Calculated properties

formula & space group & measured & theory & birefringence δ & RI \\
\hline
SiO2 & P61 & SiO2 (phase not stated): size of the birefringence 0.009; SiO2 (quartz, P3121): refractive index 1.553 (at 589.3 nm, 293 K) & r2SCAN, of the electrons alone, at long wavelengths & 0.005 & 1.460 \\
MnSiP$_5$ & P$\bar{1}$ & - & r2SCAN, of the electrons alone, at long wavelengths & 0.124 & 4.251 \\
TiAl$_2$ZnN$_4$ & Pmn2$_1$ & - & r2SCAN, of the electrons alone, at long wavelengths & 0.079 & 2.366 \\
Ta$_2$Lu$_3$NaRb$_4$O$_{12}$ & C2 & - & r2SCANh, of the electrons alone, at long wavelengths & 0.152 & 1.775 \\
BiAsO$_3$ & P2$_1$/c & - & r2SCAN, of the electrons alone, at long wavelengths & 0.098 & 2.243 \\
Al$_3$Mg$_3$N$_5$ & R3m & - & r2SCAN, of the electrons alone, at long wavelengths & 0.094 & 2.112 \\
WMgHoLiN$_4$ & Pna2$_1$ & - & r2SCAN, of the electrons alone, at long wavelengths & 0.083 & 2.278 \\
LiZnAlS3 & Cc & - & r2SCAN, of the electrons alone, at long wavelengths & 0.037 & 2.110 \\
Ba$_2$CsGeO$_4$F & I4/mcm & - & r2SCAN, of the electrons alone, at long wavelengths & 0.037 & 1.806 \\
InSb$_2$S$_4$I & C2/m & - & r2SCAN, of the electrons alone, at long wavelengths & 0.546 & 3.165 \\
Ba2MoO5 & Pna21 & - & r2SCAN, of the electrons alone, at long wavelengths & 0.074 & 2.070 \\
MgZn4Te5 & I-4 & - & HSEsol, of the electrons alone, at long wavelengths & 0.001 & 2.626 \\
AlSc$_3$La$_4$O$_{12}$ & P$\bar{1}$ & - & r2SCAN, of the electrons alone, at long wavelengths & 0.042 & 2.141 \\
Ti$_3$Al$_2$MgO$_{10}$ & Cm & - & r2SCAN, of the electrons alone, at long wavelengths & 0.121 & 2.066 \\
Tl$_4$SiS$_4$ & Cc & - & HSEsol, of the electrons alone, at long wavelengths & 0.134 & 2.618 \\
Al$_2$Mg$_3$CaNa$_2$S$_8$ & P1 & - & r2SCAN, of the electrons alone, at long wavelengths & 0.018 & 1.915 \\